As dangling bond (backed by two Ga and one As) with added F near the interface of Al2O3 on As-terminated GaAs(001), GaAs side of interface 2 with Al2O3 (lower GaAs(001) face, As-terminated), distance 1.2 Å / HSE06 (remark: one site in one model; one charge is only metastable; a lower structure may be missing; the passivant doesn't stay bonded at the defect; the defect moves or rebonds away from this site; its depth differs with its charge; this method missed its lab check) / Fermi level position above the GaAs VBM where the stable charge state changes between -1 and -2: -0.17 eV